We ran PET-OMAD-S (machine-learned potential) on W₅TaAl₂ in P4̄m2 and found that its elastic stiffness coefficient c44 is 94.75 GPa, its Hill-averaged Poisson ratio is 0.284, its polycrystalline longitudinal sound velocity is 5.022 km s⁻¹, its vt (polycrystal) is 2.758 km s⁻¹ and its Debye temperature (elastic) is 367.2 K. When YZn₃Co₂ in Cmmm is calculated with PBEsol (remark: without LO-TO splitting), the ω_max(Γ) is 294 1/cm.